Calculated properties

When Ca2HfVO6 in P21/c is calculated with r2SCAN+U, the rms displacement along one axis at 298 K (Ca) is 0.084 Å, the rms displacement along one axis at 298 K (Hf) is 0.057 Å, the rms displacement along one axis at 298 K (V) is 0.059 Å and the rms displacement along one axis at 298 K (O) is 0.080 Å.

When Y3Mg2TiS8 in R-3m is calculated with DFT (r2SCAN), the rms displacement along one axis at 298 K (Y) is 0.097 Å, the rms displacement along one axis at 298 K (Mg) is 0.103 Å, the rms displacement along one axis at 298 K (Ti) is 0.095 Å and the rms displacement along one axis at 298 K (S) is 0.097 Å.

When TiSn9O20 in C2/m is calculated with DFT (r2SCAN), the rms displacement along one axis at 298 K (Ti) is 0.064 Å, the rms displacement along one axis at 298 K (Sn) is 0.054 Å and the rms displacement along one axis at 298 K (O) is 0.073 Å.

When brownmillerite-type Co2La2O5 is calculated with r2SCAN+U, the rms displacement along one axis at 298 K (La) is 0.098 Å, the rms displacement along one axis at 298 K (Co) is 0.089 Å and the rms displacement along one axis at 298 K (O) is 0.108 Å.

We ran r2SCAN+rVV10 on GaNaTe2 in #140 and found that its rms displacement along one axis at 298 K (Na) is 0.220 Å, its rms displacement along one axis at 298 K (Ga) is 0.125 Å and its rms displacement along one axis at 298 K (Te) is 0.127 Å.

We ran DFT (r2SCAN) on SnAlSbO6 in #163 and found that its rms displacement along one axis at 298 K (Al) is 0.058 Å, its rms displacement along one axis at 298 K (Sn) is 0.051 Å, its rms displacement along one axis at 298 K (Sb) is 0.049 Å and its rms displacement along one axis at 298 K (O) is 0.065 Å.

When dysprosium chromite (DyCrO3) in #62 is calculated with r2SCAN+U, the rms displacement along one axis at 298 K (Dy) is 0.062 Å, the rms displacement along one axis at 298 K (Cr) is 0.052 Å and the rms displacement along one axis at 298 K (O) is 0.070 Å.

When Pt2In3 in P-3m1 is calculated with DFT (r2SCAN), the rms displacement along one axis at 298 K (Pt) is 0.090 Å and the rms displacement along one axis at 298 K (In) is 0.089 Å.

We ran DFT (r2SCAN) on Zn2CaP2 in #164 and found that its rms displacement along one axis at 298 K (Ca) is 0.090 Å, its rms displacement along one axis at 298 K (Zn) is 0.096 Å and its rms displacement along one axis at 298 K (P) is 0.080 Å.

When HfCu2TeSeS in #12 is calculated with DFT (r2SCAN), the rms displacement along one axis at 298 K (Cu) is 0.117 Å, the rms displacement along one axis at 298 K (Hf) is 0.089 Å, the rms displacement along one axis at 298 K (Te) is 0.088 Å, the rms displacement along one axis at 298 K (Se) is 0.101 Å and the rms displacement along one axis at 298 K (S) is 0.097 Å.

When ferroelectric tin hypothiodiphosphate is calculated with r2SCAN+rVV10, the rms displacement along one axis at 298 K (Sn) is 0.151 Å, the rms displacement along one axis at 298 K (P) is 0.109 Å and the rms displacement along one axis at 298 K (S) is 0.129 Å.

We ran DFT (r2SCAN) on AgBaSeF in #129 and found that its rms displacement along one axis at 298 K (Ag) is 0.153 Å, its rms displacement along one axis at 298 K (Ba) is 0.100 Å, its rms displacement along one axis at 298 K (Se) is 0.109 Å and its rms displacement along one axis at 298 K (F) is 0.114 Å.

When SnSr2S3F2 in #62 is calculated with DFT (r2SCAN), the rms displacement along one axis at 298 K (Sr) is 0.095 Å, the rms displacement along one axis at 298 K (Sn) is 0.096 Å, the rms displacement along one axis at 298 K (S) is 0.107 Å and the rms displacement along one axis at 298 K (F) is 0.104 Å.

When Ti2VO5 in C2/c is calculated with r2SCAN+U, the rms displacement along one axis at 298 K (Ti) is 0.065 Å, the rms displacement along one axis at 298 K (V) is 0.062 Å and the rms displacement along one axis at 298 K (O) is 0.073 Å.

We ran DFT (r2SCAN) on rhombohedral gadolinium oxyfluoride and found that its rms displacement along one axis at 298 K (Gd) is 0.064 Å, its rms displacement along one axis at 298 K (O) is 0.076 Å and its rms displacement along one axis at 298 K (F) is 0.089 Å.

When CrNaF6 in #62 is calculated with r2SCAN+U, the rms displacement along one axis at 298 K (Na) is 0.146 Å, the rms displacement along one axis at 298 K (Cr) is 0.125 Å and the rms displacement along one axis at 298 K (F) is 0.175 Å.

When platinum pyrophosphate (PtP2O7) in #14 is calculated with DFT (r2SCAN), the rms displacement along one axis at 298 K (Pt) is 0.056 Å, the rms displacement along one axis at 298 K (P) is 0.065 Å and the rms displacement along one axis at 298 K (O) is 0.089 Å.

We ran DFT (r2SCAN) on IrIn3 in Pnma and found that its rms displacement along one axis at 298 K (Ir) is 0.075 Å and its rms displacement along one axis at 298 K (In) is 0.095 Å.

When Bi2SrTe4 in #166 is calculated with r2SCAN+rVV10, the rms displacement along one axis at 298 K (Sr) is 0.109 Å, the rms displacement along one axis at 298 K (Bi) is 0.119 Å and the rms displacement along one axis at 298 K (Te) is 0.109 Å.

We ran DFT (r2SCAN) on SrBa2O3 in #164 and found that its rms displacement along one axis at 298 K (Ba) is 0.092 Å, its rms displacement along one axis at 298 K (Sr) is 0.088 Å and its rms displacement along one axis at 298 K (O) is 0.106 Å.

When Sr6SeS5 in #12 is calculated with r2SCAN+rVV10, the rms displacement along one axis at 298 K (Sr) is 0.092 Å, the rms displacement along one axis at 298 K (Se) is 0.091 Å and the rms displacement along one axis at 298 K (S) is 0.093 Å.

We ran DFT (r2SCAN) on Pt2Y5O12 in #12 and found that its rms displacement along one axis at 298 K (Y) is 0.064 Å, its rms displacement along one axis at 298 K (Pt) is 0.053 Å and its rms displacement along one axis at 298 K (O) is 0.075 Å.

When KBC4N4 in I41/a is calculated with DFT (r2SCAN), the rms displacement along one axis at 298 K (K) is 0.185 Å, the rms displacement along one axis at 298 K (B) is 0.158 Å, the rms displacement along one axis at 298 K (C) is 0.170 Å and the rms displacement along one axis at 298 K (N) is 0.204 Å.

We ran DFT (r2SCAN) on BaAu2O4 in I41/a and found that its rms displacement along one axis at 298 K (Ba) is 0.090 Å, its rms displacement along one axis at 298 K (Au) is 0.071 Å and its rms displacement along one axis at 298 K (O) is 0.092 Å.